DFT results

We ran LDA on a (100)-oriented surface of AlO₄Ta [#12] (d_slab = 11.6 Å) (remark: doubtful: it includes the strain energy of another functional's geometry) and found that its surface energy is 1.8 J/m². When a neutral vacant gallium site (site 1 of 2) in Al₃Ga₂InN₆ [#156] (vs. pure elements, 36 atoms/cell) is calculated with GGA-PBEsol, the formation energy is 7.2 eV. When Ta4BC [I422] is calculated with r²SCAN, the calculated band gap is 0.0 eV. We ran RPBE on a phosphorus-on-silicon substitution (site 3 of 5) in Ge₅Si₅Sn₂ [#6] (1 of 10 replaced) and found that its calculated gap between filled and empty levels is 0.000 eV. When a (001)-oriented surface of O₃Y₂ [#114] (d_slab = 11.7 Å) is calculated with MACE-MPA-0 (machine-learned potential), the surface energy is 1.3 J/m². When O3Y2 (cubic, Ia-3) is measured, the mean surface energy is 1.66 J/m² (surface enthalpy). We ran HSE06@PBE on a two-dimensional structure of Bi₃SbSe₂Te₄ [#6] (layer number N = 1) and found that its calculated smallest direct gap is 1.600 eV. We ran PW91 on a neutral vacant magnesium site in ilmenite-type GeMgO₃ (vs. pure elements, 40 atoms/cell) (remark: doubtful: it includes the strain energy of another functional's geometry) and found that its formation energy is 8.9 eV. When a (112̄0)-oriented surface of As₂PtZn [#160] (d_slab = 4.1 Å) is calculated with GGA-PBE, the mean distance to the nearest neighbour is 2.406 Å, the distance between the film's outermost nuclei is 3.325 Å and the shortest distance between two atoms is 2.390 Å. We ran optB88-vdW on a (001)-oriented surface of Si (H-capped slab of thickness 9.6 Å) and found that its electron affinity is 3.7 eV. When In3Ga2AlP6 [P3m1] is calculated with HSE, the calculated widest gap near the Fermi level is 1.629 eV and the calculated gap between filled and empty levels is 1.629 eV. When I substituting for Se in a sheet of GePtS2Se2 (1 in 12) is calculated with GGA-PBEsol, the lattice constant a is 3.539 Å, the lattice constant b is 6.155 Å, the height between the outermost atoms is 3.375 Å, the mean distance from the doped site to its 3 nearest neighbours is 2.817 Å and the change in area per atom is 0.302 %. When a neutral vacant tin site (site 1 of 2) in Si₄Sn [#8] (in the silicon-rich limit, using a cell of 30 atoms) is calculated with SevenNet-l3i5 (machine-learned potential), the formation energy is 2.2 eV. When a zinc-on-silver substitution in Ag₄Na₄SSeTe₂ [#107] (1 of 8 replaced) is calculated with GGA-PBEsol, the lattice constant a is 6.179 Å, the lattice constant c is 14.51 Å, the mean distance from the doped site to its 10 nearest neighbours is 3.004 Å and the change in volume per atom is 2.392 %. We ran PET-OMAD-S (machine-learned potential) on Hg₄SeTe₃ [#215] and found that its highest zone-centre vibration of the computed cell is 148.6 cm⁻¹ and its energy of mixing from HgTe and HgSe in the F-43m structure is 6.637 meV/atom. When the (110) surface of chalcopyrite AgGaS2 [I-42d] (4.0 Å film) is calculated with LDA (remark: doubtful: it includes the strain energy of another functional's geometry), the surface energy is 0.5 J/m². We ran r²SCAN+D3(BJ) on a two-dimensional structure of HfSSe₅Sn₂ [#8] (layer number N = 1) and found that its formation energy is -0.7 eV per atom. We ran PBE0@PBE on a (100)-oriented surface of GaIn₂N₃ [#36] (d_slab = 15.6 Å) and found that its calculated band gap is 1.8 eV. We ran LDA on a gallium-on-silicon substitution (site 1 of 2) in GeN₈Si₅ [#82] (1 of 10 replaced) (remark: doubtful: it includes the strain energy of another functional's geometry) and found that its substitution energy is 3.3 eV. When NiAgCu4 [Cm] is calculated with RPBE, the formation energy is 0.1 eV per atom. When a (100)-oriented surface of cubic GeTe [#225] (d_slab = 12.0 Å) is calculated with rVV10 (remark: doubtful: the cells may differ in a second way, such as a distortion that only some of them made, so their differences needn't come from the stated change), the electron affinity is 3.8 eV. Experimentally, GeTe (R3m) has an electron affinity of 4.2 eV (2e+20 carriers per cm³, from Al-Al2O3-GeTe junction, tunnelling). When the (111) surface of L12 MnNi3 [Pm-3m] (8.1 Å film) is calculated with GGA-PBEsol, the work function is 5.0 eV. We ran GGA-PBE on Cu₂LaSi₂ [#139] and found that its density of states within about 0.4 eV of the Fermi level is 0.288 states/eV per atom. We ran MACE-MPA-0 (machine-learned potential) on GaNi₃Zn₂ [#123] and found that its lowest optical phonon at the zone centre (negative if imaginary) is 102.2 cm⁻¹. We ran r²SCAN on an iodine-on-selenium substitution in PdSeTe [#156] (1 of 9 replaced) and found that its lattice constant a is 3.937 Å, its lattice constant c is 5.207 Å, its mean distance from the doped site to its 3 nearest neighbours is 2.772 Å and its change in volume per atom is 3.719 %. We ran r²SCAN+rVV10 on AsI₃ [#148] and found that its highest zone-centre vibration of the computed cell is 203.6 cm⁻¹. We ran AM05 on a (001)-oriented surface of Si₂Zr [#63] (d_slab = 7.4 Å) (remark: doubtful: it includes the strain energy of another functional's geometry) and found that its surface energy is 1.8 J/m². When Ge7Si5 [R3] is calculated with MACE-MPA-0 (machine-learned potential), the formation energy is 0.0 eV per atom. We ran GGA-PBE on the (0001) surface of In [R-3m] (22.7 Å film) and found that its surface energy is 0.3 J/m². Experiment gives In (I4/mmm) a mean surface energy of 0.6 J/m². When a neutral vacant silicon site in β-N₄Si₃ (calculated in a cell of 28 atoms) is calculated with PBE+D3, the net spin moment of the cell is 3.976 μB and the largest spin moment on one atom is 1.001 μB. When the (11-20) surface of RhCo [P-6m2] (8.0 Å film) is calculated with GGA-PBE, the net magnetic moment is 1.4 μB per atom. When Hf₂O₈SnZr [#1] is calculated with MACE-MPA-0 (machine-learned potential), the shear modulus (Hill average) is 83.42 GPa, the Young's modulus (Hill average) is 218.3 GPa, the highest zone-centre vibration of the computed cell is 717.7 cm⁻¹, the Poisson's ratio (Hill average) is 0.309, the longitudinal speed of sound in a polycrystal is 6.140 km/s and the transverse speed of sound in a polycrystal is 3.230 km/s. When CdIn₄MgO₈ [#216] is calculated with GGA-PBE (remark: doubtful: it includes the strain energy of another functional's geometry), the formation energy is -1.6 eV per atom.